Simulation summary

| crystal | case | functional | remark | reactant-state energy measured from the separated neutral dangling bond, H2 in vacuum and a hole at the valence band maximum of silicon [eV] |
|---|---|---|---|---|
| near-interface trivalent silicon (two Si back bonds, one O back bond), HfSiO4 on Si(001) | 0.7 Å into the Si from interface 1, the upper (001) face of Si against HfSiO4, total charge +1, reaction: Si-H + H in a bond of the channel → bare Si + H2 | HSE06 | one path at one site in one model; the reactants have a lower arrangement; this method missed its lab check | -0.54 |